Simulation summary

r2SCAN+rVV10 gives an F atom (bonded to Mo, and to In of the surface; one of 2 alike) of intact adsorbed MoF6 on clean bixbyite In2O3(111) surface (coverage 0.56 × 10¹⁴ cm⁻²) (remark: partly dissociated, with a bond stretched by over 18%; at best metastable, as a reacted form is lower; a bond of the surface opens) a fluorine–molybdenum bond length of 2.18 Å, a length of the F-In bond to the substrate of 2.17 Å and a height h above the top non-H atom of the adsorbate-free slab of 0.6 Å.